r²SCAN gives tetragonal PaKRb2F8 [I-4m2] a spacing of the two lowest CBs of 0.00 eV, a m_h* of 36 m0, a density-of-states mass m_d* for holes of 26 m0, an effective density of states at the valence band edge at 300 K of 3.4e+21 cm^-3 and a VB1–VB2 splitting of 0.00 eV.

r²SCAN predicts that rhombohedral NpDyLi2O6 [R-3] has a spacing of the two lowest CBs of 0.81 eV, a m_h* of 3.3 m0, a density-of-states mass m_d* for holes of 15 m0, an effective density of states at the valence band edge at 300 K of 1.4e+21 cm^-3 and a VB1–VB2 splitting of 0.03 eV.